{"formula": "trigonal RbCdInI6", "sg": "P312", "xc": "DFT-PBEsol", "lowest optical phonon at the zone centre (negative if imaginary) [cm⁻¹]": 25.28, "mean electronic relative permittivity": 4.101, "long-wavelength refractive index (mean over directions)": 2.025}
{"formula": "rhombohedral PtCuAl4", "sg": "R-3m", "xc": "MACE-MPA-0 (machine-learned potential)", "lowest optical phonon at the zone centre (negative if imaginary) [cm⁻¹]": 83.81}
{"formula": "tetragonal WO3 (tungstic oxide)", "sg": "P-421m", "case": "+1.5% biaxial strain in (001), no Poisson relaxation", "xc": "DFT-r2SCAN", "lowest optical phonon at the zone centre (negative if imaginary) [cm⁻¹]": 64.66}
{"formula": "triclinic ScO2 (scandium dioxide)", "sg": "P-1", "case": "[001] axis strained uniaxially by +3%", "xc": "DFT-PBEsol", "lowest optical phonon at the zone centre (negative if imaginary) [cm⁻¹]": 62.99}
{"formula": "monoclinic Y2InCu3O6", "sg": "C2/m", "case": "under an applied pressure of 8 GPa", "xc": "DFT-r2SCAN", "lowest optical phonon at the zone centre (negative if imaginary) [cm⁻¹]": -55.23, "mean electronic relative permittivity": 4.848, "long-wavelength refractive index (mean over directions)": 2.202}
{"formula": "monoclinic AuAsO2", "sg": "P21/m", "case": "biaxial ε∥ = -0.8%, (001) plane", "xc": "DFT-r2SCAN", "remark": "doubtful: this method may have relaxed the cell to another structure than the given one", "lowest optical phonon at the zone centre (negative if imaginary) [cm⁻¹]": 64.70, "mean electronic relative permittivity": 6.280}
{"formula": "orthorhombic LuO2", "sg": "Immm", "xc": "DFT-PBEsol", "lowest optical phonon at the zone centre (negative if imaginary) [cm⁻¹]": -117.2}
{"formula": "4H-elemental silver", "case": "+2.4% [11-20] uniaxial strain, lateral dimensions fixed", "xc": "DFT (LDA)", "lowest optical phonon at the zone centre (negative if imaginary) [cm⁻¹]": 47.97}
{"formula": "rhombohedral BaMgTl2Cl6", "sg": "R-3", "xc": "GAM", "lowest optical phonon at the zone centre (negative if imaginary) [cm⁻¹]": 30.43, "mean electronic relative permittivity": 3.075, "long-wavelength refractive index (mean over directions)": 1.754, "birefringence (extraordinary less ordinary index)": -0.038}
{"formula": "SrMgAuGa", "sg": "R3m", "xc": "DFT-PBEsol", "lowest optical phonon at the zone centre (negative if imaginary) [cm⁻¹]": 39.18}
{"formula": "orthorhombic ScGaAl2N4", "sg": "Cmmm", "xc": "DFT-PBEsol", "lowest optical phonon at the zone centre (negative if imaginary) [cm⁻¹]": 177.3}
{"formula": "tetragonal TiNi5Al4", "sg": "P4/mmm", "xc": "MACE-MPA-0 (machine-learned potential)", "lowest optical phonon at the zone centre (negative if imaginary) [cm⁻¹]": 81.18}